1. NbV3 in Fm-3m: PET-OMAD-S (machine-learned potential) atomic volume 14 Å³/atom